With r²SCAN, we obtain for a Zn atom (bonded to 4 O; 3.43 Å from the defect) at interstitial H (charge -1; as H on metal; nearest metals Zn at 1.8 Å, In at 2.0 Å, Zn at 2.6 Å, Ga at 2.8 Å and Ga at 2.9 Å) in amorphous indium gallium zinc oxide with an atomic ratio of In:Ga:Zn = 1:3:2 (remark: not checked against measurements; a learned potential made the glass; usually not the lowest form at this charge; without the cell's charged background, about 0.2 eV higher per unit of positive charge; with the core hole its sign may differ) an initial-state Zn 1s core-level binding energy shift relative to the Zn average in the defect-free film of -0.01 eV and a Zn 1s BE shift (initial state only, same atom, defective minus pristine) of -0.17 eV.

With r²SCAN, we obtain for a Zn atom (bonded to 4 O; 2.21 Å from the defect) at an O vacancy (charge +2; the missing O was bonded to 2 Ga and 2 Zn; nearest metals Ga at 2.1 Å, Zn at 2.2 Å, Ga at 2.4 Å, Ga at 3.5 Å and Zn at 3.5 Å) in amorphous Ga-Zn oxide (Ga:Zn = 2:1) (remark: not checked against measurements; a learned potential made the glass; includes a lasting rearrangement of the glass; without the cell's charged background, about 0.2 eV higher per unit of positive charge; with the core hole its sign may differ) an initial-state Zn 1s core-level binding energy shift relative to the Zn average in the defect-free film of 0.24 eV and a Zn 1s BE shift (initial state only, same atom, defective minus pristine) of -0.34 eV.

With r²SCAN, we obtain for a Zn atom (with a share of the trapped electrons; neighbours O at 1.92 and 2.07 Å; nearest metal Zn at 2.42 Å; 2.49 Å from the defect) at interstitial H (charge -1; as a hydroxyl; nearest metals Zn at 2.5 Å, Zn at 2.5 Å, Zn at 2.6 Å, Zn at 2.6 Å and Zn at 2.9 Å) in amorphous Ga-Zn oxide (Ga:Zn = 1:5) (remark: not checked against measurements; a learned potential made the glass; it may ionize in a larger cell; metals trap two of the electrons, and in HSE06 such forms are almost never as stable as charge +1; includes a lasting rearrangement of the glass; without the cell's charged background, about 0.2 eV higher per unit of positive charge; with the core hole its sign may differ) an initial-state Zn 1s core-level binding energy shift relative to the Zn average in the defect-free film of 0.82 eV and a Zn 1s BE shift (initial state only, same atom, defective minus pristine) of 0.66 eV.

With r²SCAN, we obtain for a Zn atom (bonded to 3 O and 1 H; to 4 O without the defect; 1.62 Å from the defect) at an O vacancy holding two H (charge 0; as two H on metals; the missing O was bonded to 1 In and 2 Zn; nearest metals Zn at 2.0 Å, In at 2.1 Å, Zn at 2.3 Å, In at 3.4 Å and In at 3.4 Å) in amorphous In-Zn oxide (In:Zn = 2:1) (remark: not checked against measurements; a learned potential made the glass; with the core hole its sign may differ) an initial-state Zn 1s core-level binding energy shift relative to the Zn average in the defect-free film of 1.01 eV and a Zn 1s BE shift (initial state only, same atom, defective minus pristine) of 0.47 eV.

With r²SCAN, we obtain for a Zn atom (bonded to 4 O; 2.27 Å from the defect) at interstitial H (charge -1; as a hydroxyl; nearest metals Zn at 2.3 Å, Zn at 2.4 Å, In at 2.8 Å, Zn at 3.0 Å and In at 3.0 Å) in amorphous In-Zn mixed oxide with a molar In-to-Zn ratio of 1:2 (remark: not checked against measurements; a learned potential made the glass; it may ionize in a larger cell; metals trap two of the electrons, and in HSE06 such forms are almost never as stable as charge +1; without the cell's charged background, about 0.2 eV higher per unit of positive charge; with the core hole its sign may differ) an initial-state Zn 1s core-level binding energy shift relative to the Zn average in the defect-free film of -0.06 eV and a Zn 1s BE shift (initial state only, same atom, defective minus pristine) of 0.08 eV.

With r²SCAN, we obtain for a Zn atom (neighbours O at 1.85, 1.93, 2.03 and 2.15 Å; nearest metal Ga at 2.71 Å; 2.89 Å from the defect) at interstitial H (charge +1; as a hydroxyl; nearest metals In at 2.7 Å, Zn at 2.9 Å, In at 3.0 Å, Zn at 3.0 Å and In at 3.0 Å) in amorphous indium gallium zinc oxide with an atomic ratio of In:Ga:Zn = 2:2:1 (remark: not checked against measurements; a learned potential made the glass; includes a lasting rearrangement of the glass; without the cell's charged background, about 0.2 eV higher per unit of positive charge; with the core hole its sign may differ) an initial-state Zn 1s core-level binding energy shift relative to the Zn average in the defect-free film of 0.46 eV and a Zn 1s BE shift (initial state only, same atom, defective minus pristine) of 0.56 eV.

With r²SCAN, we obtain for a Zn atom (neighbours O at 1.99, 2.00 and 2.06 Å; H at 1.66 Å; nearest metal Zn at 2.91 Å; 1.66 Å from the defect) at an O vacancy with one H 2.2 Å away (charge -1; as H on metal; the missing O was bonded to 2 In and 1 Zn; the metals nearest to the vacant site are Zn at 1.7 Å, In at 1.7 Å, In at 1.9 Å, Zn at 3.1 Å and Zn at 3.5 Å) in amorphous In-Zn mixed oxide with a molar In-to-Zn ratio of 1:1 (remark: not checked against measurements; a learned potential made the glass; it may ionize in a larger cell; metals trap two of the electrons, and in HSE06 such forms are almost never as stable as charge +1; without the cell's charged background, about 0.2 eV higher per unit of positive charge; with the core hole its sign may differ) an initial-state Zn 1s core-level binding energy shift relative to the Zn average in the defect-free film of -0.03 eV and a Zn 1s BE shift (initial state only, same atom, defective minus pristine) of 0.16 eV.

Calculations on a Zn atom (bonded to 4 O; 3.70 Å from the defect) at an O vacancy (charge 0; the missing O was bonded to 2 Ga and 2 Zn; nearest metals Ga at 1.5 Å, Ga at 1.6 Å, Zn at 2.5 Å, Zn at 2.8 Å and Zn at 3.3 Å) in amorphous indium gallium zinc oxide with an atomic ratio of In:Ga:Zn = 1:1:4 with r²SCAN (remark: not checked against measurements; a learned potential made the glass; includes a lasting rearrangement of the glass; with the core hole its sign may differ) yield an initial-state Zn 1s core-level binding energy shift relative to the Zn average in the defect-free film of 0.09 eV and a Zn 1s BE shift (initial state only, same atom, defective minus pristine) of -0.10 eV.

With r²SCAN, we obtain for a Zn atom (neighbours O at 2.04, 2.04, 2.04 and 2.39 Å; H at 1.64 Å; nearest metal Ga at 2.92 Å; 1.64 Å from the defect) at an O vacancy holding one H (charge -1; as H on metal; the missing O was bonded to 1 In, 1 Ga and 1 Zn; nearest metals Ga at 1.6 Å, Zn at 1.7 Å, In at 2.5 Å, Zn at 3.2 Å and Ga at 3.2 Å) in amorphous indium gallium zinc oxide with an atomic ratio of In:Ga:Zn = 1:2:1 (remark: not checked against measurements; a learned potential made the glass; metals trap two of the electrons, and in HSE06 such forms are almost never as stable as charge +1; without the cell's charged background, about 0.2 eV higher per unit of positive charge; with the core hole its sign may differ) an initial-state Zn 1s core-level binding energy shift relative to the Zn average in the defect-free film of 0.58 eV and a Zn 1s BE shift (initial state only, same atom, defective minus pristine) of -0.14 eV.

With r²SCAN, we obtain for a Zn atom (with a share of the trapped electrons; neighbours O at 2.05, 2.07 and 2.12 Å; nearest metal Zn at 2.38 Å; 1.41 Å from the defect) at an O vacancy with one H 4.0 Å away (charge -1; as H on metal; the missing O was bonded to 1 Ga and 2 Zn; the metals nearest to the vacant site are Zn at 1.4 Å, Zn at 1.7 Å, Ga at 2.1 Å, Ga at 3.1 Å and Zn at 3.2 Å) in amorphous Ga-Zn oxide (Ga:Zn = 1:2) (remark: not checked against measurements; a learned potential made the glass; metals trap two of the electrons, and in HSE06 such forms are almost never as stable as charge +1; without the cell's charged background, about 0.2 eV higher per unit of positive charge; with the core hole its sign may differ) an initial-state Zn 1s core-level binding energy shift relative to the Zn average in the defect-free film of 0.52 eV and a Zn 1s BE shift (initial state only, same atom, defective minus pristine) of 0.64 eV.

With r²SCAN, we obtain for a Zn atom (bonded to 4 O; 3.68 Å from the defect) at an O vacancy holding one H (charge +1; as H on metal; the missing O was bonded to 4 In; nearest metals In at 2.1 Å, In at 2.2 Å, In at 2.4 Å, In at 2.7 Å and Zn at 3.0 Å) in amorphous In-Ga-Zn oxide (In:Ga:Zn = 2:1:3) (remark: not checked against measurements; a learned potential made the glass; without the cell's charged background, about 0.2 eV higher per unit of positive charge; with the core hole its sign may differ) an initial-state Zn 1s core-level binding energy shift relative to the Zn average in the defect-free film of -0.19 eV and a Zn 1s BE shift (initial state only, same atom, defective minus pristine) of 0.08 eV.

Calculations on a Zn atom (bonded to 4 O; 2.39 Å from the defect) at interstitial H (charge +1; as a hydroxyl; nearest metals Zn at 2.4 Å, Zn at 2.4 Å, In at 2.5 Å, In at 2.6 Å and Ga at 2.7 Å) in amorphous indium gallium zinc oxide with an atomic ratio of In:Ga:Zn = 2:1:2 with r²SCAN (remark: not checked against measurements; a learned potential made the glass; without the cell's charged background, about 0.2 eV higher per unit of positive charge; with the core hole its sign may differ) yield an initial-state Zn 1s core-level binding energy shift relative to the Zn average in the defect-free film of 0.32 eV and a Zn 1s BE shift (initial state only, same atom, defective minus pristine) of 0.34 eV.